First-principles data

| Compound | System | Method | Remark | Result |
|---|---|---|---|---|
| amorphous In-Ga-Zn oxide (In:Ga:Zn = 2:1:2) | defect-free | LAK ΔSCF on r2SCAN geometries | such values missed their lab check; a learned potential made the glass | mean over 7 quenched samples of the change in the mean EB(O 1s) − EB(Ga 2p) relative to crystalline β-Ga2O3 -0.34 eV; change in the mean binding-energy difference O 1s minus Ga 2p relative to crystalline β-Ga2O3, lowest of 7 quenched samples -0.42 eV; maximum over 7 quenched samples of the change in the average O 1s minus Ga 2p binding-energy separation relative to crystalline β-Ga2O3 -0.26 eV; between-sample variability (1 s.d.) of the shift in the mean O 1s binding energy referenced to Ga 2p, for 7 quenched samples 0.06 eV; sample-averaged shift (7 quenched samples) in the mean O 1s minus In 3d binding-energy difference, referenced to crystalline In2O3 0.07 eV; change in mean BE difference (O 1s minus In 3d) relative to crystalline In2O3, lower extreme of 7 quenched samples -0.01 eV |
| amorphous Ga-Zn oxide (Ga:Zn = 5:1) | defect-free, quenched sample 4 | LAK ΔSCF on r2SCAN geometries | such values missed their lab check; a learned potential made the glass | change in the average O 1s − Ga 2p binding energy difference relative to crystalline β-Ga2O3 -0.07 eV; shift of the mean ΔBE (O 1s − Zn 2p) from its value in crystalline ZnO -0.18 eV |